Calculated properties

Crystal & Symmetry & System & Theory & Remark & Result \\
\hline
niobium diselenide & P6$_3$/mmc, #194 & Cu$_{Nb}$ defect (site 2 of 2), 1 in 12 & DFT-r2SCAN & - & density of electronic states g(E) within roughly 0.4 eV on either side of the Fermi level 0.626 states/eV per atom \\
Ge$_8$NbNi$_4$TaZr$_2$ & I4mm, #107 & - & HISS & - & theoretical VBM–CBM gap 0.0 eV \\
AlMgRh$_2$ & P4/mmm, #123 & - & DFT-PBEsol & - & second-order elastic constant C$_{13}$ 102.3 GPa; second-order elastic constant C$_{33}$ 246.9 GPa; second-order elastic constant C$_{44}$ 101.5 GPa; isotropic Poisson ratio (VRH) 0.255; longitudinal wave velocity of the polycrystalline aggregate 6.094 km s⁻¹; transverse sound velocity v$_t$ of the polycrystalline aggregate 3.494 km s⁻¹ \\
Pd3ZnO6 & Cmmm & neutral Pd vacancy (6-fold site), 40-atom cell, from the pure elements & DFT-r2SCAN & - & defect formation enthalpy ΔH$_f$ 5.9 eV \\
(100) ordered Ge$_{0.75}$Si$_{0.25}$ surface & P2$_1$/m, #11 & 13.7 Å film, hydrogen-capped & DFT-r2SCAN & - & CBM depth below vacuum 3.6 eV \\
Sc6RuGa2 & P-62m & (10-10) surface, 13.2 Å film & DFT-PBEsol & - & workfunction 3.4 eV \\
As$_2$BeK$_2$Rb$_2$ & - & slab model of the (11$\bar{2}$0) surface, about 8 Å thick (on the ordered crystal's own axes), with Fe for the outermost Be & HISS & - & ionisation energy 3.0 eV \\
InMn$_7$Ti & Imm2, #44 & - & DFT-r2SCAN & doubtful: it includes the strain energy of another functional's geometry & Ti$_8$In–Mn$_8$In mixing energy (I4/mmm endmembers as reference) -259.7 meV/atom \\
(110) HfRh$_5$Y$_4$ surface & P4/mmm, #123 & 7.0 Å film & DFT-r2SCAN & - & density of electronic states g(E) within roughly 0.2 eV on either side of the Fermi level 0.646 states/eV per atom \\
Sr4P2ClBr & P2/m & - & DFT-PBEsol & doubtful & electron effective mass m* 0.43 mₑ \\
Ge4S6TeSe & - & sheet & PET-OMat-S (machine-learned potential) & - & ΔE$_{mix}$ vs. isostructural 2D Ge$_2$S$_3$Se and 2D Ge$_2$S$_3$Te 1.120 meV/atom \\
dimanganese arsenide & F$\bar{4}$3m, #216 & - & DFT-r2SCAN & - & theoretical VBM–CBM gap 0.0 eV \\